Computed values

Task: estimate the B2GP-PLYP-D3(BJ)//ωB97X-D3(BJ) result for gaseous Sn(OH)(OiPr) (name: hydroxo(isopropoxo)tin) (remark: not checked against measurements).
Answer: vertical IE 9.49 eV, adiabatic ionization energy 8.88 eV, EA_v 0.33 eV, electron affinity E(optimized neutral) − E(optimized anion) 0.57 eV and vertical detachment energy of the anion 0.93 eV

Task: estimate the PBEsol (partly with r2SCAN force constants) + T-matrix and Boltzmann transport result for Cd on the Mg site in rock-salt MgO (neutral, defect concentration 1 × 10²⁰ cm⁻³) (remark: the same calculation in r2SCAN missed its lab check).
Answer: average inverse relaxation time for phonon-defect scattering at 2 THz 2.0 ns⁻¹, average inverse relaxation time for phonon-defect scattering at 3 THz 23 ns⁻¹, average inverse relaxation time for phonon-defect scattering at 4 THz 320 ns⁻¹, average inverse relaxation time for phonon-defect scattering at 6 THz 70 ns⁻¹, average inverse relaxation time for phonon-defect scattering at 8 THz 43 ns⁻¹ and average inverse relaxation time for phonon-defect scattering at 12 THz 130 ns⁻¹

Q: What does harmonic transition-state theory on RPBE//rev-vdW-DF2 give for *CH3CH2OH → *CH2CH2OH + *H over W(110)?
A: The 200 °C forward rate constant, log10(k/s⁻¹) is 3.4, the 300 °C forward rate constant, log10(k/s⁻¹) is 4.9, the 400 °C forward rate constant, log10(k/s⁻¹) is 5.9, the log10 kb (s⁻¹ per site, unit coverages) at 300 °C is 2.8 and the log10 of the reactive sticking coefficient at 300 °C is -9.5.

Q: What does r2SCAN + T-matrix and Boltzmann transport give for Cu on Al's site in alpha-Al2O3 (space group R-3c) (neutral, 2 unpaired electrons, averaged over directions) (remark: this method missed its lab check; leaves out scattering by the defect's spin or reorientation)?
A: The concentration of defects at which the phonon thermal conductivity at 300 K falls by 10% is 7.6e+19 per cm³.

Task: estimate the rev-vdW-DF2 on r2SCAN+rVV10 geometries result for one Ag atom on free-standing graphene with a divacancy whose 4 rim atoms each carry one H (remark: the same calculation in r2SCAN+rVV10 missed its lab check).
Answer: binding energy at the most stable site, relative to the free atom (positive = bound) 0.35 eV, saddle-point energy for passing through, measured from the free-atom limit 2.07 eV, energy of the most strongly bound site measured from the adatom state on the pristine sheet -0.18 eV and energy of the penetration transition state referenced to the adatom on the pristine sheet 2.24 eV

Task: estimate the r2SCAN-D4//ωB97X-D3(BJ) result for gaseous Si(NMe2)4 (name: tetrakis(dimethylamino)silane) (remark: not checked against measurements).
Answer: vertical IE 6.87 eV and adiabatic ionization energy 6.76 eV

Task: estimate the RPBE//rev-vdW-DF2 result for NH3(ads) on Si-terminated TiSi2(111), C54 phase (remark: the same calculation in rev-vdW-DF2 missed its lab check).
Answer: chemisorption or physisorption energy (negative if bound) -0.23 eV

Task: estimate the optB88-vdW//r2SCAN+rVV10 result for the reaction [C2H3O2]* + Ru(tmm)(CO)3 → [C2H3O2]Ru(tmm)(CO)2* + CO (Ru(tmm)(CO)3 = tricarbonyl(trimethylenemethane)ruthenium) at a full inhibitor layer of acetic acid (bound by AcOH + OH* → C2H3O2* + H2O; 4.1 per nm²), less one molecule per cell, on amorphous MoO3 with 4.1 OH/nm² (model of the native oxide on Mo) (in-plane cell area 1.46 nm²) (remark: not checked against measurements; a structure isn't fully relaxed; one patch of a glass that a learned potential made; the reference layer relaxed to a lower form).
Answer: reaction energy from the separated reactants to the adsorbed products 0.49 eV and reaction energy from the separated reactants to the separated products 0.76 eV

Task: estimate the DD-RSH-CAM result for Ge on Sn's site in rutile SnO2 (space group P42/mnm).
Answer: closest germanium–oxygen distance, charge state +2 1.78 Å, displacement of Ge from the lattice site in charge state +2 0.36 Å, closest germanium–oxygen distance, charge state +1 1.84 Å, displacement of Ge from the lattice site in charge state +1 0.15 Å, closest germanium–oxygen distance, charge state 0 1.94 Å and displacement of Ge from the lattice site in charge state 0 0.00 Å

Task: estimate the r2SCAN+rVV10 result for tricarbonyl(trimethylenemethane)ruthenium adsorbed on a full inhibitor layer of trichloro(propyl)silane (bound by Si(nPr)Cl3 → SiC3H7Cl* + 2 Cl*; 1.3 per nm²), less one molecule per cell, on clean (0001) surface of ruthenium (in-plane cell area 1.57 nm²).
Answer: minimum distance between ruthenium atoms of the molecule and surface ruthenium atoms 2.66 Å, shortest distance from the molecule's C to the surface's Ru 1.97 Å, h(Ru) of the precursor above the uppermost heavy atom of the unperturbed layer -1.2 Å and net Bader charge of the adsorbed molecule -1.07 e

Task: estimate the HSE06//r2SCAN+rVV10 result for the removal of one surface atom as SiF(g) on Si(100)-(2×1) with one OH and one H on each dimer, all OH on the same side of the dimer row, after replacing 0.8 OH per nm² by F (1.18 nm² slab cell) (remark: not checked against measurements; an upper bound).
Answer: removal energy at the easiest site found, with any ligands taken from the surface 6.15 eV

Q: What does r2SCAN ΔSCF give for N on the O site neighboring an O vacancy in HfZrO4 (space group Pc) (polar orthorhombic phase, Hf and Zr in alternate (001) planes, charge -1, on the O site with 2 Hf at 2.12 to 2.24 Å and 2 Zr at 2.15 to 2.26 Å and the O site with 2 Hf at 2.13 to 2.25 Å and 2 Zr at 2.13 to 2.26 Å, atom: N with 2 Hf at 2.08 to 2.13 Å, 2 Zr at 2.11 to 2.23 Å and 3 O at 2.59 to 2.70 Å, part of the defect) (remark: such values missed their lab check)?
A: The N 1s core-level binding energy shift relative to substitutional N on the O site in charge state -1 is 0.10 eV, the initial-state contribution to the N 1s core-level shift relative to substitutional N on the O site in charge state -1 is 0.17 eV and the final-state relaxation contribution to the N 1s BE shift (reference: N on the O sublattice at charge -1) is -0.07 eV.

Q: What does transition-state theory on r2SCAN+rVV10 give for the reaction [C6H17N2Si]* + Ru(tmm)(CO)3 → [C6H17N2Si]Ru(tmm)(CO)2* + CO (Ru(tmm)(CO)3 = tricarbonyl(trimethylenemethane)ruthenium) at a full inhibitor layer of bis(dimethylamino)dimethylsilane (bound by SiMe2(NMe2)2 → SiC6H17N2* + ½ H2; 2.0 per nm²) on clean (110) surface of molybdenum (1.54 nm² slab cell, gas phase at 10 Pa) (remark: not checked against measurements; an upper limit; from a constrained structure, not a true saddle; the true top may be higher; with estimated vibrations)?
A: The log10(A / s⁻¹) for the reaction from the adsorbed state at 250 °C is 10.6 and the log10[k(250 °C)/s⁻¹] for the adsorbed precursor state reacting is -5.9.

Q: What does PBE0-D3(BJ)//ωB97X-D3(BJ) give for the unimolecular decomposition of ZrClBr2(g) to ZrBr2(g) and Cl(g) (remark: not checked against measurements)?
A: The 0 K bond dissociation energy is 5.19 eV.

Task: estimate the PBEsol on HSE06 geometries result for a vacancy of C next to a vacancy of Si in 4H-SiC (space group P63mc) (4H polytype, charge 0, spin 1, on the hexagonal site of Si and the quasi-cubic site of C, about Cs symmetry, nucleus: Si with 4 C at 1.83 to 1.91 Å, 1.83 Å from the atom with the most spin, mean of 2 alike, the 3rd highest in isotropic coupling's size of 3 such) (remark: the ground state is unsure; the isotropic part lacks core polarization).
Answer: isotropic part of the ²⁹Si hyperfine tensor 5.88 MHz and anisotropic ²⁹Si hyperfine constant b (A∥ = a + 2b) -0.50 MHz

Q: What does r2SCAN-D4//ωB97X-D3(BJ) give for the gas-phase dissociation BCl2(NMe3) → BCl2 + NMe3 (remark: not checked against measurements)?
A: The 0 K bond dissociation energy is 1.41 eV.